DFT results

According to GGA-PBE, the (101) facet of L10 PtFe (6.5-Å-thick slab) has a density of states within about 0.2 eV of the Fermi energy of 0.908 states/eV per atom, a spin polarization around the Fermi energy of -51.33 % and a maximum spin magnetic moment on a single atom of 2.935 μB.
According to LDA, ordered In0.75Ga0.25Se0.5S0.5 (#156) has a calculated largest E_g near the Fermi energy of 0.356 eV and a calculated highest occupied to lowest unoccupied eigenvalue gap of 0.356 eV.